First-principles data

Task: estimate the ωB97M-V//ωB97X-D3(BJ) result for gaseous ScCl3(NHMe2) (name: trichloro(dimethylamine)scandium).
Answer: Sc 3d share of the extra electron's orbital in the relaxed anion 62 %, Sc 4s share of the extra electron's orbital in the relaxed anion 16 %, share of the extra electron's orbital in the relaxed anion that lies outside the free atoms' occupied shells 20 % and root-mean-square radius of the extra electron's orbital in the relaxed anion 1.6 Å

Q: What does ωB97M-V//ωB97X-D3(BJ) give for gaseous Sc(SiH3)Cl2 (name: dichloro(silyl)scandium)?
A: The Sc 3d share of the extra electron's orbital in the relaxed anion is 62 %, the Sc 4s share of the extra electron's orbital in the relaxed anion is 20 %, the share of the extra electron's orbital in the relaxed anion that lies outside the free atoms' occupied shells is 18 % and the root-mean-square radius of the extra electron's orbital in the relaxed anion is 1.5 Å.